Formula  Space group  System  Method  Result
In4Al3P7  R3m  neutral Al interstitial, 42-atom cell, from the pure elements  PBEsol  defect formation energy 2.8 eV
Co2FeScSb2  Pmn21, #31  Cu substitutional on Co (next to 1 Fe, 4 Sb and 3 Sc), 1 of 8 replaced  PBEsol+DMFT  largest lasting moment of a d shell in the paramagnet 2.637 μB; largest instantaneous moment of a d shell 2.812 μB
In2CdSiAs4  I-42m, #121  -  PET-OMat-S (machine-learned potential)  bulk modulus 53 GPa
MnGeCl4  C2/m  sheet, 1 layer  rVV10  energy of formation -1.1 eV per atom